1. a-Al2O3-coated a-In3GaZn2O8, In vacancy with added 2 H (charge +1; 1.5 Å into the amorphous In3GaZn2O8 from the interface; nearest its centre are Zn at 1.3 Å, O at 1.3 Å and H at 1.6 Å) in a stack: PBEsol on HSE06 geometries (remark: atoms' shifts narrowly missed their lab check; one small model of the interface; includes a wider rearrangement of the stack) change in initial-state Zn 2p binding energy caused by the defect at one atom 1.3 Å from its centre 0.36 eV, change in initial-state O 1s binding energy caused by the defect at one atom 1.3 Å from its centre 1.08 eV, change in initial-state O 1s binding energy caused by the defect at one atom 2.1 Å from its centre -0.37 eV, change in initial-state O 1s binding energy caused by the defect at one atom 2.4 Å from its centre 1.56 eV, initial-state O 1s BE shift due to the defect for the atom with the lower of 2 distinct values 2.9 Å from its center 1.19 eV, defect-induced O 1s core-level binding energy shift (initial-state approximation, single atom at 2.9 Å from the defect centre, higher-valued of 2 groups there) 1.90 eV